Computed values

According to r2SCAN+rVV10, CsMnF4 (P4/n) has a mass density of 4.48 g/cm³, an E_compound − E_competing phases of -16 meV/atom and a crystal binding energy relative to isolated atoms of 4.36 eV/atom. According to r2SCAN+D4, 2H-tungsten sulfide selenide has a magnetic moment of 0.00 Bohr magnetons per atom. According to r²SCAN, TaPd6In (P4/mmm) has a volume of 15.6 A^3/atom. According to HSEsol, ZnBeTe2 (I-42d) has a volume of 24.7 A^3/atom. According to r2SCAN+D4, (C6H4O2)(Cl2) (P-1) has a volume of 14.2 A^3/atom. At the PBE level, Pt7Cu (Fm-3m) shows a mass density of 19.49 g/cm³, an E_compound − E_competing phases of -29 meV/atom, a crystal binding energy relative to isolated atoms of 5.36 eV/atom and a density of states at the Fermi level of 1.28 per eV per atom. In experiments on Pt7Cu (Fm-3m), the density is 19.958 g/cm³ (kitagohaite, Ca7Ge type, calculated from X-ray cell). At the r²SCAN level, LiAlSi3O8 (P-4) shows a volume of 12.6 A^3/atom. According to r2SCAN+rVV10, Cs2KBiBr6 (I4/m) has a volume of 39.7 A^3/atom.